Calculated properties

HSE06 predicts that FeO [C2/c] has an enthalpy of formation of -1.52 eV/atom. As measured, FeO (Fm-3m) has a formation enthalpy of -266.52 kJ/mol (298 K).
r2SCAN gives LiLa3MgO6 [R-3c] a crystallographic density Dx of 6.32 g/cm³ and a cohesive energy of 6.17 eV/atom.
r2SCAN gives CsNa3LiCa2Lu9O18 [Cm] an incompressibility of 66 GPa.
r2SCAN predicts that GaAl3N4 [Pmn21] has an incompressibility of 207 GPa.
r2SCAN gives LuTi5Pt5AuGe6 [Cm] a shear modulus of elasticity of 61 GPa and a Young's modulus of 162 GPa.
r2SCAN predicts that Sr3Ga3Ge2TaO14 [P321] has a calculated bandgap of 4.22 eV.
r2SCAN+U gives the Ba5V3O13 (0001) surface [P63/m] (on: anion) an adsorption energy of atomic hydrogen on a surface anion of 0.63 eV.
G₀W₀@r2SCAN (with r2SCAN's spin-orbit coupling added) predicts that Y2O2Te [P-3m1] has a calculated minimum direct band gap (G0W0+SOC) of 1.82 eV and a calculated Eg,dir − Eg (G0W0+SOC) of 0.10 eV.
r2SCAN+rVV10 gives Sr2Ca4Zn2As2Se5 [R-3m] a crystallographic density Dx of 4.46 g/cm³, a decomposition energy (negative if stable) of 8 meV/atom and a cohesive energy of 4.21 eV/atom.
HSEsol gives BaMg16Zn15Te32 [P-42m] an enthalpy of formation of -0.80 eV/atom.
r2SCAN predicts that Ce4PdO9 [Fmmm] has a crystallographic density Dx of 7.23 g/cm³, a decomposition energy (negative if stable) of 35 meV/atom and a cohesive energy of 6.49 eV/atom.
r2SCAN gives ScB2C [Pbam] a shear modulus of elasticity of 164 GPa and a Young's modulus of 386 GPa.
r2SCAN gives Nb16Al7C8P [P-6m2] an incompressibility of 186 GPa.
r2SCAN gives BiAlO3 [I4/m] a V/N of 12.7 Å³/atom.
r2SCAN predicts that the (312) surface of V6GeSi [Pm-3] has a surface formation energy of 2.50 J m-2.
r2SCAN gives Mg3ZnS4 [Pmn21] a calculated bandgap of 3.77 eV.